Computed values

HfCrP in Pnma, dilute Si solute by r2SCAN (remark: it replaces P; with a chemical potential of -2.32 eV for the replaced atom) → dissolution energy from the elemental solute -1.46 eV
MgTa2O6 in Pbcn, Al on Mg's site, in the growth that favours it most by r2SCAN with HSE06 band edges (remark: further charges may be stable) → ΔEf(q = +1) with the Fermi energy at the VBM -4.09 eV, ΔEf(q = 0) with the Fermi energy at the VBM 0.73 eV
hexagonal La2O3, N-Zr pair (NO–ZrLa) by r2SCAN → trap level Et − Ev (+3/0) 1.28 eV, trap level Et − Ev (0/-2) 4.17 eV
CuCo8Hf3 in R3m by r2SCAN → volume per atom 13.1 A^3/atom
low-cristobalite GaPO4, (110)-oriented surface, GaO-terminated, with O beneath by r2SCAN → ESS − EV (filled surface states) 0.29 eV, onset of empty surface states below the bulk CB edge 0.14 eV, mean of the two principal surface stresses (tension positive) -0.7 N/m
Ge5Si11 in P1, (010) surface, ending in Ge over Ge, Si and Si, from the bulk band edges by HSE06 → electron affinity χ 3.78 eV
Y11Gd5O24 in P1, (-311)-oriented surface, terminated by 3 O, with 3 O, 3 O, 3 O and Gd2Y4 beneath, from the bulk band edges by r2SCAN → E_vac − E_VBM 5.94 eV
Ce2Pt2In in P4/mbm, (201) surface, ending in Pt over Ce by r2SCAN → mean of the two principal surface stresses (tension positive) 0.9 N/m
RhGaCl6 in C2 by r2SCAN+rVV10 → monolayer thickness excluding van der Waals radii 2.66 Å, repeat distance per layer in the bulk 5.74 Å, shortest interlayer contact 3.60 Å
HgMg3S4 in P-43m, (100)-oriented surface, terminated by Hg (out of MgHg), with 2 S beneath, from the bulk band edges by r2SCAN → electron affinity χ 4.13 eV
TcAg2NaBr8 in P2/m by r2SCAN+rVV10 → distance between the nearest technetium and bromine atoms 2.51 Å, distance between the nearest silver and bromine atoms 2.65 Å, distance between the nearest sodium and bromine atoms 2.88 Å
Ba4SeS3 in Cmmm, F-on-S substitution (FS), 4e site at (0.25, 0.25, 0), most favorable growth conditions for the defect by r2SCAN+rVV10 with HSE06 band edges (remark: further charges may be stable) → defect formation energy at mid-gap -0.59 eV